Computed values

Compound	Symmetry	System	observed	Theory	Remark	Result
monoclinic SrZrO3 (strontium zirconate)	P2_1/m, No. 11	-	SrZrO3 (Pnma): static permittivity = 38 (ceramic, 293 K)	r2SCAN+D3(BJ)-ATM	-	static permittivity 7.8
rhombohedral CdHfN2	R-3m, No. 166	on the lattice of MgHfN2	-	LDA	without LO-TO splitting	top optical phonon 703 cm-1
cubic Ba2LaSbO6	Fm-3m, No. 225	-	-	r2SCAN-L	-	computed band gap 4.47 eV
trigonal Mg2Al2Te4Se	P-3m1, No. 164	-1% uniaxial strain along [1-100]	-	r2SCAN+D3(BJ)	without LO-TO splitting	top optical phonon 420 cm-1